r2SCAN run on rhombohedral InBiTeSe (space group R3m), (1,1) superlattice finished: calculated bandgap = 0.15 eV
HSE06 run on monoclinic V2CoIrNi2Si6 (space group Pc), (2,2) superlattice finished: calculated bandgap = 0.56 eV
evGW0@PBEsol run on orthorhombic BeMg2SSe2 (space group Imm2) finished: calculated bandgap = 4.28 eV
LDA (VWN) run on tetragonal lanthanum iron palladium antimonide (LaFePdSb2) (space group P4/nmm) finished: calculated bandgap = 0.00 eV
HSEsol run on tetragonal intermetallic Hf4ZnSn (space group P4/mmm), (1,1) superlattice finished: calculated bandgap = 0.00 eV
BEEF-vdW run on SrLaRh (space group Cmcm) finished: calculated bandgap = 0.00 eV
PBEsol+DMFT run on cubic intermetallic TaCo (space group Pm-3m) (remark: not the ground state) finished: calculated bandgap = 0.00 eV
HSE12 run on trigonal Sc3Sb2Te (space group P-3m1) finished: calculated bandgap = 0.00 eV
LDA run on SnAt2, ultrathin sheet, 2L, parallel, top-layer At over bottom-layer Sn finished: calculated bandgap = 1.30 eV
PBEsol run on monoclinic intermetallic Sc3Hf (space group P2_1/m) finished: calculated bandgap = 0.00 eV
HSE06 run on orthorhombic Sr2La2LiCuS2Te4 (space group Amm2), (1,1) superlattice finished: calculated bandgap = 1.53 eV
AM05 run on rhombohedral barium zinc oxide (BaZnO2) (space group R-3m) finished: calculated bandgap = 2.47 eV